First-principles data

| compound | case | method | remark | adsorption energy of the reacted state relative to the gas-phase molecule (negative if exothermic) [eV] |
|---|---|---|---|---|
| ClF3 adsorbed on Ru(0001), with a quarter layer of O in hcp hollows (2×2) | coverage 0.99 per nm², reacted: split into Cl (on Ru) and 3 × F (on Ru), 3 Cl-F bonds opened | r²SCAN+rVV10 | not checked against measurements; other products may be lower | -9.67 |